DFT results

1. GaIn2NiO6 (space group Amm2, #38): r2SCAN+U energy of formation -1.70 eV/atom
2. Al2As2Cs2O7 (space group P-3m1, #164): DFT (r2SCAN) energy of formation -2.24 eV/atom
3. Ac2O4Sr (space group I-42d, #122): DFT (r2SCAN) energy of formation -3.35 eV/atom
4. AlCu4F15K4 (space group P21/m, #11): DFT (r2SCAN) energy of formation -2.62 eV/atom
5. Al2Cl2HfO4 (space group I4/mmm, #139): DFT (r2SCAN) energy of formation -2.90 eV/atom
6. YbAs2 (space group Cmcm): DFT (r2SCAN) energy of formation -0.92 eV/atom
7. Ni2SiV3 (space group Fd-3m, #227): r2SCAN+rVV10 energy of formation -0.36 eV/atom
8. Cl6CuTi (space group P-1, #2): r2SCAN+U+rVV10 energy of formation -1.28 eV/atom